First-principles data

(0001)-oriented α-Al2O3 with a hydroxylated surface (15.3 bridging OH sites/nm²), band of the bend of OH bonded to two Al (mixed with the rock of CH3 bonded to Si; the 2nd highest in wavenumber of 3 such; 2 modes per cell) at the reacting site after the step O-H* + SiMe3Cl → O-SiMe3* + HCl, slab model with a cell area of 1.4 nm²; r2SCAN+rVV10 (remark: the product may have lower forms); portion of the band attributable to the stated motion 51 %